- hexagonal PdNi in P6̄m2, hexagonal, -0.75% equibiaxial strain in (101̄0): MEAM (force field) V/N 13.1 Å³/atom
- orthorhombic MgAl₃B₈ in Pmmm, orthorhombic: r²SCAN K0 190 GPa
- VMoN2 in P-3m1: PET-OMat-S (machine-learned potential) (remark: without LO-TO splitting) highest-frequency Γ mode without LO–TO splitting 610 cm-1
- monoclinic NiZn₂O₃ in Cm, monoclinic: r²SCAN (remark: not the ground state) total magnetic moment per atom 0.00 μ_B/atom